Computed values

Formula & Symmetry & Case & Theory & Remark & Result \\
\hline
MoNi₃ & P6₃/mmc, hexagonal & (10-10) facet, 4.3 Å film & HSE & - & density of electronic states g(E) within roughly 0.2 eV on either side of the Fermi level 0.433 states/eV per atom \\
Cd₄Hg₂Se₅Te & P3m1, trigonal & V_Te⁰ center, 48-atom cell, from the pure elements & GGA-PBEsol & - & formation energy E_f 2.2 eV \\
tungsten digermanide & - & (101)-oriented film, about 12 Å thick, with Si for the outermost Ge & HSE & - & density of electronic states g(E) within roughly 0.2 eV on either side of the Fermi level 0.341 states/eV per atom \\
α-Ta2C & P-3m1 & Bi substituting for Ta, 1 in 18 & r²SCAN & - & unit cell dimension a 3.112 Å; unit-cell edge length c 5.023 Å; doped-site bond distance d_avg, averaged over the 3 nearest neighbours 2.534 Å; volumetric strain based on volume per atom 1.738 % \\
Mg2ZnTe3 & Cc & - & GGA-PBEsol & - & unit cell dimension a 7.729 Å; unit-cell edge length b 13.43 Å; unit-cell edge length c 7.703 Å; lattice angle β of the conventional cell 109.2 degrees \\
Ru₆ZnSi₅ & C2/m, monoclinic & Zn_Ru⁰ center (next to 6 Ru, 6 Si and 2 Zn), 24-atom cell & r²SCAN & doubtful: the result may have an error that comes from the set-up or the analysis & mean outward displacement of first-shell atoms from the defect site 0.017 Å \\
IrSbS & Pca2₁, orthorhombic & (010) facet, 6.0 Å film & HSE & - & γ_surf 1.6 J/m^2 \\
SrCu3Ge2 & C2/m & (100) surface, 21.3 Å film & GGA-PBEsol & - & γ_surf 1.1 J/m^2 \\
RbK₂Ag₃Sb₂ & R-3m, rhombohedral & Zn_Ag center, 1 in 12 & HSE & doubtful: it includes the strain energy of another functional's geometry & substitution energy E_sub 1.0 eV \\
CaLa₄Y & P4/mmm, tetragonal & (101) facet, 10.7 Å film & PET-MAD-S 1.6 (machine-learned potential) & - & γ_surf 0.8 J/m^2 \\
AsTe₂ & - & (0001)-oriented film, about 11 Å thick, with S for the outermost Te & GGA-PBEsol & doubtful & work function Φ 5.5 eV \\
Co₂NiAl₅ & I4mm, tetragonal & (100) facet, 4.0 Å film & r2SCAN+rVV10 & - & density of electronic states g(E) within roughly 0.2 eV on either side of the Fermi level 0.612 states/eV per atom \\
Ti4Ru3Cu & Fmmm & - & GGA-PBEsol & - & density of electronic states g(E) within roughly 0.4 eV on either side of the Fermi level 0.614 states/eV per atom \\
Nb4GaC2P & P-6m2 & - & HSE & - & density of electronic states g(E) within roughly 0.4 eV on either side of the Fermi level 0.307 states/eV per atom \\
Hf₂TiVO₈ & Pmmm, orthorhombic & - & r²SCAN & - & unit cell dimension a 3.111 Å; unit-cell edge length b 6.568 Å; unit-cell edge length c 6.651 Å \\
MgVN₂ & R-3m, rhombohedral & (11-20) facet, 4.3 Å film & SCAN+rVV10 & doubtful: it includes the strain energy of another functional's geometry & γ_surf 2.6 J/m^2 \\
Ni₂ZrGe₂ & I4/mmm, tetragonal & (100) facet, 5.7 Å film & r²SCAN & - & γ_surf 2.0 J/m^2 \\
Co₃Si & Cmcm, orthorhombic & (010) facet, 3.7 Å film & GGA-PBEsol & - & work function Φ 4.9 eV \\
LaIrAl₂ & R3m, rhombohedral & - & GGA-PBEsol & - & Debye characteristic temperature from elastic data 270.9 K \\
strontium zinc oxide & Pna2₁, orthorhombic & - & GGA-PBEsol & - & wavenumber of the lowest-lying optical phonon at the Brillouin zone centre (negative if imaginary) 58.00 1/cm \\
AgGa₂Se₄ & P-42m, tetragonal & Au_Ag center, 1 in 4 & PET-OMat-S (machine-learned potential) & - & substitution energy E_sub 0.2 eV \\
matlockite-type calcium hydride chloride & - & Se_Cl center, 1 in 16 & r2SCAN+D3(BJ)-ATM & - & net spin magnetisation per cell 1 μ_B; maximum site-projected spin moment 0.564 μ_B \\
LaYO₂Te & I4mm, tetragonal & (100) facet, 4.0 Å film & r2SCAN+rVV10 & - & ionization potential (IP) 4.0 eV \\
Tl₃SCl & C2/m, monoclinic & Ca_Tl center (next to 3 S), 1 in 18 & HSE & - & calculated widest band gap in the vicinity of the Fermi level 0.708 eV; calculated HOMO-LUMO gap 0.000 eV \\
WMoSiGe₃ & Cm, monoclinic & (010) facet, 8.2 Å film & HSE & - & work function Φ 4.9 eV \\
KBiSTe & R3m, rhombohedral & V_Te⁰ center, 28-atom cell & DD-r2SCANH & - & calculated widest band gap in the vicinity of the Fermi level 1.925 eV; calculated HOMO-LUMO gap 1.925 eV \\
Pt₆Ni₅Si & Cmmm, orthorhombic & - & GGA-PBEsol & - & polycrystalline longitudinal sound velocity 4.799 km/s; transverse wave speed cT in a polycrystalline solid 2.363 km/s; Debye characteristic temperature from elastic data 336.9 K \\
NbRu₂Al & Fm-3m, cubic & Pd_Al center, 1 in 8 & LDA & - & density of electronic states g(E) within roughly 0.4 eV on either side of the Fermi level 0.426 states/eV per atom \\
UAsTe & P4/nmm, tetragonal & (100) facet, 8.1 Å film & r²SCAN & - & γ_surf 0.9 J/m^2 \\
Hf3Ti2TaN6 & C2/m & - & PET-MAD-S 1.6 (machine-learned potential) & - & Voigt–Reuss–Hill shear modulus 126.4 GPa; Young's modulus E in the Hill approximation 322.3 GPa; Poisson's ratio (Voigt–Reuss–Hill average) 0.275; polycrystalline longitudinal sound velocity 5.947 km/s; transverse wave speed cT in a polycrystalline solid 3.313 km/s; Debye characteristic temperature from elastic data 497.3 K \\
rhombohedral perovskite potassium niobate & - & Ni_Nb center, 25% Ni & mBEEF & doubtful & net spin magnetisation per cell 1 μ_B \\
Nb₂Mn₃Ir & P6₃/mmc, hexagonal & Mn_Nb⁰ center, 36-atom cell & GGA-PBEsol & doubtful: the moment doesn't fit the electron count, so bands are partly filled on this k-mesh & net spin magnetisation per cell 1.798 μ_B; maximum site-projected spin moment 2.797 μ_B \\